Computed values

With r2SCAN, we obtain for hexagonal NiZn$_{2}$Zr$_{6}$ (P$\bar{6}$2m, no. 189) a CIELAB lightness L* of 81, a CIE a* of -1, a colour coordinate b* of 0.00 and a chroma C* of 1.
Calculations on monoclinic MoTa$_{5}$ (C2/m, no. 12) with r2SCAN yield a CIELAB lightness L* of 74, a CIE a* of 3, a colour coordinate b* of -1 and a chroma C* of 3.
Calculations on trigonal platinum ditelluride (P$\bar{3}$m1, no. 164) with r2SCAN+rVV10 yield a CIELAB lightness L* of 84, a CIE a* of -3, a colour coordinate b* of 1 and a chroma C* of 3.
With r2SCAN, we obtain for Sc2InAl2 (P4/mbm) a CIELAB lightness L* of 78, a CIE a* of 2, a colour coordinate b* of -2 and a chroma C* of 3.
With r2SCAN, we obtain for NiPtGa2 (C2/m) a CIELAB lightness L* of 76, a CIE a* of 1, a colour coordinate b* of 5 and a chroma C* of 5.
Calculations on tetragonal CuGa$_{2}$LaNi (P4/nmm, no. 129) with r2SCAN yield a CIELAB lightness L* of 79, a CIE a* of 0.00, a colour coordinate b* of 6 and a chroma C* of 6.
With r2SCAN, we obtain for tetragonal Al$_{3}$EuGa (I4mm, no. 107) a CIELAB lightness L* of 80, a CIE a* of -1, a colour coordinate b* of -2 and a chroma C* of 2.
Calculations on tetragonal CoRh$_{4}$SnZn$_{2}$ (P4/mmm, no. 123) with r2SCAN yield a CIELAB lightness L* of 80, a CIE a* of 1, a colour coordinate b* of 0.00 and a chroma C* of 1.
With r2SCAN, we obtain for hexagonal AsIrMg (P$\bar{6}$2m, no. 189) a CIELAB lightness L* of 73, a CIE a* of 2, a colour coordinate b* of 12 and a chroma C* of 12.
Calculations on cubic AsLa$_{4}$S$_{3}$ (Pm$\bar{3}$m, no. 221) with r2SCAN+rVV10 yield a CIELAB lightness L* of 45, a CIE a* of -3, a colour coordinate b* of -11 and a chroma C* of 12.
With r2SCAN, we obtain for tetragonal Cu$_{2}$PSe$_{4}$ (I$\bar{4}$2m, no. 121) a CIELAB lightness L* of 55, a CIE a* of 6, a colour coordinate b* of -1 and a chroma C* of 6.
Calculations on La4Sb2AsS (P2/m) with r2SCAN+rVV10 yield a CIELAB lightness L* of 63, a CIE a* of 0.00, a colour coordinate b* of -4 and a chroma C* of 4.